Relaxed structures from a DFT study of interstitial Ag at the Cd core of the 30° Shockley partial in CdTe (F-43m)

They can include metastable forms and reference structures, such as a clean host or a free molecule. Learned potentials proposed many of the starting structures, and made any amorphous part.

The defect in the dipole's cell (AgCd288Te288, charge +1), relaxed in r2SCAN:
577
Lattice="24.8616 -22.7179 1.0841 23.4425 22.7179 -1.3517 0 0 18.5481" pbc="T T T"
Cd 33.181 11.883 -0.668
Cd 17.086 11.747 -0.553
Te 17.125 14.613 -0.551
Te 27.881 7.094 -0.454
Cd 22.481 8.001 -0.451
Cd 30.523 8.08 -0.519
Te 22.478 10.845 -0.488
Te 30.521 10.897 -0.548
Cd 25.15 11.805 -0.489
Te 25.174 14.642 -0.463
Cd 19.818 15.548 -0.472
Cd 27.85 15.618 -0.505
Cd 27.938 4.271 -0.355
Te 19.883 18.401 -0.392
Te 27.898 18.448 -0.421
Cd 22.581 19.371 -0.373
Te 30.858 -0.519 -0.133
Cd 17.448 0.373 -0.054
Cd 25.511 0.466 -0.138
Te 20.357 -4.252 0.127
Cd 31.096 -3.367 0.096
Cd 23.013 -3.314 0.061
Te 36.628 -4.211 0.207
Te 17.769 -8.034 0.343
Cd 36.604 -7.114 0.324
Cd 15.046 -3.245 0.344
Cd 12.421 -7.07 0.613
Cd 39.349 -3.412 0.609
Te 9.741 -8.027 0.731
Te 12.402 -4.278 0.69
Cd 7.138 -3.278 0.848
Te 39.627 -0.525 0.902
Te 47.591 -0.502 0.854
Cd 44.951 0.466 0.915
Te 7.234 -0.447 0.963
Cd 4.6 0.502 1.087
Te 4.871 3.334 1.325
Cd 7.595 4.252 1.336
Cd 40.036 4.401 1.307
Te 7.654 7.107 1.441
Te 39.918 7.184 1.402
Cd 37.281 0.717 1.561
Te 13.118 3.177 1.615
Te 37.247 3.508 1.643
Cd 10.372 7.972 1.554
Cd 34.544 8.155 1.621
Te 34.536 10.953 1.643
Cd 13.069 11.774 1.642
Te 15.761 7.032 1.734
Cd 15.775 4.164 1.783
Te 31.907 7.135 1.79
Cd 18.438 7.97 1.82
Te 18.443 10.829 1.773
Te 26.504 10.87 1.829
Cd 21.123 11.772 1.828
Cd 29.168 11.846 1.774
Te 21.157 14.621 1.846
Te 29.182 14.669 1.807
Ag 34.463 2.39 1.89
Te 21.261 3.298 1.934
Cd 31.888 4.336 1.87
Te 23.854 7.078 1.875
Cd 26.512 8.04 1.861
Cd 23.84 15.581 1.859
Te 23.897 18.422 1.941
Cd 26.584 19.403 1.906
Cd 13.592 0.306 1.983
Te 29.303 3.284 1.965
Cd 23.918 4.24 1.968
Te 26.871 -0.496 2.191
Te 34.869 -0.52 2.188
Cd 21.506 0.471 2.173
Cd 29.509 0.459 2.179
Te 18.873 -0.488 2.259
Cd 24.403 -18.445 2.439
Te 24.381 -4.259 2.384
Te 32.481 -4.269 2.446
Cd 27.046 -3.334 2.376
Te 21.711 -19.423 2.511
Te 24.471 -15.609 2.526
Cd 27.161 -14.66 2.5
Te 27.176 -11.816 2.524
Cd 29.864 -10.893 2.54
Te 21.783 -8.03 2.542
Te 29.849 -8.039 2.496
Cd 24.454 -7.094 2.485
Cd 35.189 -3.519 2.516
Cd 19.008 -3.31 2.452
Cd 19.179 -14.614 2.619
Te 35.245 -11.872 2.623
Cd 21.825 -10.856 2.567
Cd 32.536 -7.146 2.554
Te 16.372 -4.286 2.628
Te 19.146 -11.801 2.664
Te 37.947 -8.061 2.659
Cd 16.425 -7.092 2.67
Cd 13.78 -10.841 2.846
Te 13.758 -8.037 2.914
Cd 40.649 -7.177 2.852
Te 40.709 -4.303 2.926
Cd 43.426 -3.377 3.014
Cd 11.125 -3.276 3.035
Cd 8.413 -7.069 3.058
Te 8.441 -4.255 3.148
Te 43.606 -0.526 3.225
Cd 41.004 0.504 3.236
Te 11.189 -0.473 3.329
Cd 8.58 0.535 3.263
Te 3.268 -0.474 3.398
Cd 0.623 0.48 3.449
Te 41.176 3.31 3.623
Te 8.948 3.344 3.662
Cd 38.6 8.128 3.748
Cd 11.718 4.173 3.864
Te 11.701 7.042 3.896
Te 35.903 7.228 3.933
Cd 35.859 4.453 4.036
Cd 14.397 7.945 4.049
Te 14.408 10.823 3.975
Cd 33.18 11.885 3.973
Te 17.21 3.278 4.145
Cd 30.522 8.079 4.104
Te 22.479 10.849 4.15
Te 30.521 10.896 4.086
Cd 17.091 11.753 4.089
Te 17.128 14.617 4.09
Cd 27.851 15.62 4.132
Cd 19.874 4.219 4.243
Te 19.815 7.067 4.152
Te 27.88 7.094 4.18
Cd 22.486 8.007 4.191
Cd 25.152 11.807 4.15
Te 25.175 14.644 4.174
Cd 19.821 15.55 4.167
Te 19.884 18.402 4.249
Te 27.898 18.45 4.213
Te 25.298 3.294 4.296
Te 33.243 3.352 4.287
Cd 27.935 4.271 4.267
Cd 22.582 19.37 4.267
Te 14.903 -0.506 4.494
Te 22.871 -0.484 4.501
Te 30.876 -0.514 4.505
Cd 25.514 0.466 4.499
Cd 17.522 0.468 4.581
Cd 33.478 0.495 4.569
Cd 28.41 -18.444 4.732
Te 28.42 -4.267 4.706
Cd 23.021 -3.314 4.698
Te 25.709 -19.404 4.752
Cd 20.433 -18.435 4.837
Te 28.489 -15.6 4.816
Cd 31.191 -14.678 4.848
Cd 23.154 -14.649 4.849
Cd 25.834 -10.876 4.841
Te 25.807 -8.036 4.806
Cd 28.484 -7.115 4.81
Te 20.369 -4.262 4.77
Cd 31.094 -3.36 4.763
Te 20.467 -15.61 4.928
Te 23.153 -11.817 4.882
Te 31.213 -11.822 4.862
Cd 33.914 -10.931 4.942
Te 33.916 -8.054 4.879
Cd 20.435 -7.085 4.865
Te 36.635 -4.228 4.87
Cd 15.028 -3.281 4.945
Cd 17.809 -10.855 4.993
Te 17.773 -8.043 4.983
Cd 36.603 -7.128 4.969
Te 15.125 -11.786 5.152
Cd 12.423 -7.08 5.25
Cd 39.355 -3.399 5.245
Te 12.396 -4.278 5.348
Te 9.74 -8.025 5.369
Cd 7.141 -3.283 5.477
Te 39.607 -0.516 5.541
Te 47.59 -0.503 5.494
Te 7.25 -0.451 5.587
Cd 44.95 0.465 5.558
Cd 4.614 0.503 5.722
Cd 12.496 0.301 5.829
Te 4.881 3.334 5.961
Cd 7.611 4.246 5.994
Cd 39.967 4.388 5.963
Te 39.935 7.183 6.046
Te 7.659 7.102 6.086
Cd 37.255 0.742 6.207
Te 13.033 3.167 6.183
Cd 10.381 7.952 6.236
Te 37.266 3.499 6.287
Cd 34.553 8.15 6.274
Te 34.536 10.951 6.28
Cd 13.065 11.775 6.283
Cd 15.742 4.069 6.44
Te 15.738 6.967 6.375
Te 31.9 7.153 6.426
Te 18.435 10.808 6.411
Cd 29.168 11.841 6.41
Te 29.179 14.664 6.443
Te 23.86 7.078 6.513
Cd 18.405 7.944 6.461
Cd 26.52 8.036 6.504
Te 26.504 10.866 6.466
Cd 21.113 11.761 6.467
Te 21.154 14.613 6.485
Cd 23.836 15.577 6.497
Cd 26.587 19.401 6.543
Te 21.271 3.297 6.576
Te 29.268 3.273 6.602
Cd 23.927 4.242 6.606
Te 23.899 18.419 6.578
Cd 31.82 4.374 6.681
Te 26.869 -0.497 6.828
Cd 29.515 0.444 6.82
Cd 21.516 0.468 6.807
Te 18.883 -0.481 6.89
Te 34.89 -0.511 6.856
Te 24.38 -4.26 7.024
Cd 27.044 -3.333 7.016
Te 21.711 -19.423 7.146
Cd 24.401 -18.444 7.075
Cd 27.159 -14.659 7.134
Te 29.85 -8.04 7.132
Cd 24.454 -7.094 7.123
Te 32.494 -4.274 7.085
Cd 35.181 -3.396 7.144
Cd 18.993 -3.307 7.072
Te 24.469 -15.609 7.161
Te 27.175 -11.816 7.159
Cd 21.828 -10.854 7.206
Cd 29.862 -10.893 7.175
Te 21.784 -8.029 7.184
Cd 32.537 -7.144 7.186
Cd 19.188 -14.612 7.259
Te 35.247 -11.886 7.271
Te 19.149 -11.799 7.304
Te 37.949 -8.064 7.302
Cd 16.425 -7.077 7.299
Te 16.359 -4.275 7.258
Cd 13.778 -10.838 7.484
Cd 40.648 -7.17 7.489
Te 13.76 -8.034 7.552
Te 40.704 -4.299 7.566
Cd 8.408 -7.071 7.699
Cd 43.421 -3.375 7.653
Cd 11.086 -3.216 7.666
Te 8.426 -4.259 7.786
Te 43.598 -0.524 7.863
Cd 8.646 0.428 7.902
Cd 40.995 0.51 7.871
Te 3.273 -0.475 8.029
Cd 0.628 0.48 8.085
Te 11.235 -0.486 8.157
Te 8.93 3.281 8.31
Te 41.19 3.314 8.258
Cd 38.6 8.132 8.378
Cd 11.703 4.029 8.523
Te 11.709 6.947 8.549
Cd 35.87 4.432 8.611
Te 35.91 7.22 8.576
Te 14.403 10.81 8.609
Cd 33.181 11.884 8.61
Cd 14.378 7.932 8.672
Te 30.519 10.901 8.726
Cd 17.086 11.747 8.722
Te 17.125 14.613 8.725
Te 17.198 3.227 8.789
Te 33.304 3.313 8.85
Te 19.812 7.054 8.783
Te 27.887 7.087 8.82
Cd 22.482 8 8.825
Cd 30.53 8.086 8.758
Te 22.478 10.844 8.786
Cd 25.151 11.804 8.786
Te 25.175 14.641 8.811
Cd 19.818 15.548 8.802
Cd 27.85 15.619 8.768
Te 25.292 3.292 8.939
Cd 19.846 4.203 8.87
Cd 27.93 4.258 8.925
Te 19.884 18.401 8.884
Te 27.898 18.448 8.853
Cd 22.581 19.37 8.902
Te 14.864 -0.557 8.96
Te 22.866 -0.484 9.143
Te 30.876 -0.519 9.148
Cd 25.511 0.464 9.137
Cd 17.447 0.373 9.219
Cd 33.48 0.499 9.155
Te 28.421 -4.27 9.343
Cd 23.012 -3.315 9.335
Te 25.71 -19.404 9.387
Cd 28.411 -18.445 9.363
Te 25.809 -8.037 9.443
Cd 28.486 -7.117 9.446
Te 20.356 -4.252 9.401
Cd 31.096 -3.364 9.391
Cd 20.439 -18.434 9.476
Te 28.485 -15.6 9.45
Cd 31.183 -14.673 9.481
Cd 23.161 -14.649 9.487
Te 23.156 -11.817 9.52
Te 31.211 -11.818 9.497
Cd 25.837 -10.876 9.479
Te 33.914 -8.045 9.515
Cd 20.431 -7.075 9.502
Te 36.625 -4.22 9.488
Te 20.476 -15.609 9.568
Cd 33.909 -10.915 9.573
Cd 17.809 -10.847 9.629
Te 17.768 -8.035 9.617
Cd 36.6 -7.112 9.603
Cd 15.046 -3.245 9.618
Te 15.126 -11.781 9.789
Cd 12.421 -7.07 9.887
Cd 39.337 -3.394 9.882
Te 9.741 -8.027 10.005
Te 12.402 -4.278 9.963
Cd 7.138 -3.278 10.122
Te 47.591 -0.502 10.129
Te 39.593 -0.511 10.176
Te 7.235 -0.447 10.237
Cd 44.951 0.466 10.19
Cd 4.601 0.502 10.361
Te 4.871 3.334 10.598
Cd 7.595 4.252 10.61
Cd 39.964 4.381 10.591
Te 7.654 7.106 10.715
Te 39.937 7.179 10.677
Cd 37.24 0.755 10.84
Cd 10.372 7.971 10.828
Te 13.118 3.177 10.89
Te 37.26 3.51 10.909
Cd 34.535 8.146 10.899
Te 34.536 10.948 10.917
Cd 13.069 11.773 10.917
Te 15.762 7.031 11.009
Te 18.444 10.829 11.047
Cd 29.166 11.849 11.047
Cd 15.775 4.164 11.057
Cd 31.928 4.305 11.144
Te 23.858 7.079 11.15
Te 31.901 7.121 11.061
Cd 18.438 7.97 11.094
Cd 26.521 8.034 11.135
Te 26.504 10.866 11.103
Cd 21.123 11.772 11.102
Te 21.157 14.621 11.121
Te 29.182 14.672 11.08
Cd 23.84 15.581 11.133
Te 21.259 3.297 11.209
Te 29.31 3.294 11.24
Cd 23.914 4.242 11.243
Te 23.898 18.422 11.215
Cd 26.584 19.403 11.18
Cd 13.593 0.306 11.258
Cd 21.505 0.47 11.446
Cd 29.51 0.468 11.445
Te 18.872 -0.488 11.532
Te 26.872 -0.495 11.464
Te 34.878 -0.51 11.475
Cd 27.045 -3.331 11.649
Cd 24.407 -18.444 11.713
Te 24.381 -4.259 11.658
Te 32.497 -4.275 11.718
Cd 19.008 -3.31 11.726
Te 21.718 -19.424 11.784
Te 24.474 -15.609 11.8
Cd 27.163 -14.66 11.774
Te 27.177 -11.816 11.797
Cd 21.828 -10.854 11.841
Cd 29.865 -10.893 11.814
Te 21.784 -8.028 11.816
Te 29.851 -8.04 11.77
Cd 24.455 -7.093 11.758
Cd 32.538 -7.144 11.827
Cd 35.186 -3.388 11.767
Cd 19.186 -14.612 11.893
Te 35.245 -11.874 11.897
Te 19.15 -11.798 11.938
Te 37.948 -8.064 11.933
Cd 16.425 -7.092 11.944
Te 16.372 -4.285 11.902
Cd 13.778 -10.841 12.12
Cd 40.646 -7.169 12.124
Te 13.757 -8.037 12.188
Te 40.703 -4.297 12.197
Cd 8.414 -7.069 12.332
Cd 43.42 -3.375 12.287
Cd 11.126 -3.275 12.309
Te 8.442 -4.254 12.422
Te 43.597 -0.524 12.496
Cd 8.58 0.535 12.537
Cd 40.992 0.51 12.495
Te 11.189 -0.473 12.603
Te 3.269 -0.474 12.672
Cd 0.624 0.48 12.723
Te 8.948 3.345 12.936
Te 41.191 3.313 12.89
Cd 38.602 8.132 13.003
Cd 11.718 4.173 13.138
Cd 35.869 4.435 13.232
Te 11.701 7.043 13.171
Te 35.911 7.222 13.202
Cd 33.183 11.886 13.243
Cd 14.397 7.945 13.323
Te 14.408 10.824 13.25
Te 17.21 3.278 13.42
Te 19.816 7.067 13.427
Cd 30.531 8.089 13.37
Te 22.48 10.849 13.424
Te 30.52 10.905 13.358
Cd 17.091 11.754 13.362
Cd 25.153 11.807 13.423
Te 17.127 14.619 13.361
Te 25.176 14.643 13.448
Cd 19.82 15.55 13.44
Cd 27.851 15.62 13.407
Te 33.303 3.312 13.455
Cd 19.874 4.22 13.518
Cd 27.932 4.261 13.539
Te 27.889 7.09 13.454
Cd 22.487 8.007 13.464
Te 19.883 18.403 13.52
Te 27.899 18.45 13.488
Cd 22.581 19.37 13.54
Te 25.293 3.295 13.57
Te 14.904 -0.505 13.769
Te 22.869 -0.484 13.775
Te 30.873 -0.516 13.775
Cd 25.512 0.466 13.768
Cd 33.479 0.501 13.769
Cd 17.523 0.468 13.855
Te 25.712 -19.404 14.027
Cd 28.412 -18.444 14.007
Te 20.369 -4.261 14.044
Te 28.419 -4.268 13.978
Cd 31.093 -3.361 14.014
Cd 23.021 -3.314 13.972
Cd 20.439 -18.433 14.109
Te 28.49 -15.6 14.09
Cd 31.192 -14.678 14.122
Cd 23.16 -14.647 14.123
Te 31.213 -11.823 14.136
Cd 25.836 -10.875 14.115
Te 25.807 -8.036 14.08
Cd 20.436 -7.084 14.138
Cd 28.484 -7.115 14.081
Te 36.624 -4.222 14.118
Te 20.475 -15.608 14.203
Te 23.155 -11.815 14.156
Cd 33.915 -10.932 14.216
Te 33.916 -8.056 14.152
Cd 36.599 -7.116 14.233
Cd 15.029 -3.28 14.22
Cd 17.811 -10.853 14.265
Te 17.774 -8.041 14.257
Te 15.127 -11.782 14.426
Cd 12.423 -7.078 14.523
Cd 39.336 -3.403 14.515
Te 9.741 -8.023 14.643
Te 12.397 -4.277 14.623
Cd 7.141 -3.282 14.751
Te 39.6 -0.517 14.808
Te 47.588 -0.502 14.766
Cd 44.948 0.465 14.823
Te 7.25 -0.45 14.862
Cd 4.614 0.503 14.996
Cd 12.497 0.301 15.103
Te 4.882 3.335 15.236
Cd 39.969 4.389 15.215
Cd 7.612 4.247 15.268
Te 39.936 7.184 15.309
Te 7.66 7.102 15.361
Cd 37.253 0.754 15.468
Te 13.033 3.167 15.457
Te 37.264 3.507 15.532
Cd 10.382 7.953 15.511
Cd 34.559 8.152 15.526
Cd 31.826 4.379 15.612
Te 15.738 6.968 15.65
Te 34.538 10.953 15.553
Cd 13.065 11.78 15.556
Cd 15.742 4.07 15.715
Te 31.903 7.166 15.698
Cd 18.406 7.945 15.734
Te 18.435 10.809 15.684
Te 26.505 10.868 15.74
Cd 21.114 11.762 15.74
Cd 29.169 11.841 15.685
Te 29.18 14.665 15.718
Te 23.862 7.079 15.787
Cd 26.521 8.037 15.767
Te 21.154 14.613 15.758
Cd 23.836 15.578 15.77
Cd 26.587 19.401 15.817
Te 21.272 3.298 15.852
Te 29.281 3.281 15.876
Cd 23.928 4.243 15.881
Te 23.899 18.42 15.852
Te 26.865 -0.495 16.101
Te 34.889 -0.521 16.085
Cd 21.516 0.469 16.081
Cd 29.508 0.45 16.069
Te 18.883 -0.48 16.165
Te 24.381 -4.259 16.298
Te 32.493 -4.275 16.347
Cd 18.993 -3.307 16.346
Cd 27.045 -3.332 16.286
Te 21.715 -19.424 16.419
Cd 24.404 -18.444 16.35
Te 24.47 -15.609 16.437
Cd 27.16 -14.659 16.409
Te 27.175 -11.816 16.433
Cd 29.863 -10.893 16.449
Te 29.85 -8.04 16.405
Cd 24.455 -7.093 16.396
Cd 35.181 -3.406 16.397
Cd 19.189 -14.611 16.529
Te 35.247 -11.885 16.547
Cd 21.829 -10.853 16.479
Te 21.784 -8.028 16.458
Cd 32.537 -7.146 16.457
Te 16.36 -4.274 16.533
Te 19.151 -11.799 16.577
Te 37.947 -8.058 16.569
Cd 16.426 -7.076 16.573
Cd 13.78 -10.835 16.754
Te 13.761 -8.032 16.826
Cd 40.648 -7.171 16.761
Te 40.703 -4.298 16.832
Cd 43.422 -3.376 16.923
Cd 11.086 -3.216 16.94
Cd 8.409 -7.071 16.972
Te 8.427 -4.258 17.061
Te 43.602 -0.525 17.134
Cd 40.998 0.501 17.122
Cd 8.646 0.428 17.176
Te 3.272 -0.475 17.303
Te 11.235 -0.486 17.432
Cd 0.626 0.48 17.357
Te 41.186 3.307 17.516
Te 8.93 3.282 17.585
Cd 38.6 8.133 17.632
Cd 11.703 4.03 17.797
Cd 35.866 4.443 17.828
Te 11.709 6.948 17.823
Te 35.908 7.226 17.845
Cd 14.378 7.934 17.946
Te 14.402 10.813 17.881
Te 33.249 3.351 18.03
Te 17.198 3.227 18.064
Cd 19.846 4.204 18.145
Te 19.811 7.055 18.057
Te 14.865 -0.557 18.234
Te 25.301 3.295 18.212
Cd 33.449 0.481 18.316
Te 22.868 -0.483 18.418
Cd 28.411 -18.445 18.639
Te 28.421 -4.269 18.616
Te 25.71 -19.404 18.663
Cd 20.44 -18.435 18.745
Te 28.485 -15.6 18.725
Te 25.808 -8.037 18.717
Cd 28.485 -7.118 18.718
Te 20.47 -15.61 18.842
Cd 31.184 -14.671 18.755
Cd 23.157 -14.65 18.762
Te 23.155 -11.818 18.794
Te 31.211 -11.816 18.772
Cd 25.836 -10.877 18.753
Cd 33.909 -10.912 18.847
Te 33.915 -8.039 18.79
Cd 20.431 -7.075 18.776
Cd 17.81 -10.847 18.9
Te 15.127 -11.781 19.061
